[DFT (r2SCAN)] zinc-blende InP [F-43m], Si on P's site, in its lowest form at each charge: relaxation volume (charge -1, Fermi level at the valence band top) = 4.4 Å³, relaxation volume (charge -1, Fermi level at the conduction band bottom) = -9.3 Å³, slope of the formation energy with tensile biaxial strain in the (001) plane (charge -1, Fermi level at the valence band top) = -17 meV/%, slope of the formation energy with tensile strain under uniaxial stress along [110] (charge -1, Fermi level at the valence band top) = -8 meV/%
[DFT-PBEsol] beta-Ga2O3 [C2/m], Ti on Ga's site next to a vacancy of Ga, in the lowest form on its migration path (remark: not checked against measurements): relaxation volume (charge -2, Fermi level at the valence band top) = 2.9 Å³, relaxation volume (charge -2, Fermi level at the conduction band bottom) = -11.7 Å³
[RPBE] B1 titanium(IV) carbide, substitutional cobalt on the titanium site (Co_Ti) (remark: not checked against measurements): relaxation volume = -3.7 Å³, slope of the formation energy with tensile biaxial strain in the (001) plane = 83 meV/%, slope of the formation energy with tensile strain under uniaxial stress along [100] = 33 meV/%
[DFT (r2SCAN)] α-MoSi2 [I4/mmm], Zn on Mo's site (remark: not checked against measurements): relaxation volume = 3.4 Å³, slope of the formation energy with tensile biaxial strain in the (001) plane = -137 meV/%, slope of the formation energy with tensile strain under uniaxial stress along [100] = -52 meV/%